DFT results

Mo4SSe5Te2 (#156), Va_Mo⁰ center (site 4 of 4), 36-atom host supercell; r²SCAN+D3(BJ); mean outward displacement of first-shell atoms from the defect site: 0.010 Å; maximum displacement of a host atom from its unrelaxed position: 0.228 Å
FeCo4 (#166); GGA-PBEsol; a: 3.933 Å; c: 12.03 Å; volumetric mass density: 9.018 g/cc; avg. NN distance rNN: 2.369 Å; minimum nearest-neighbour distance: 2.347 Å
Mg5PtZn4 (#123), Pt_Zn⁰ center (8-fold site), 40-atom host supercell; GGA-PBEsol; DOS within ~0.4 eV of EF: 0.307 states/eV per atom
Ga4Al2NP5 (P3m1); PBE0; computed largest gap near EF: 1.196 eV; computed E_LUMO − E_HOMO: 1.196 eV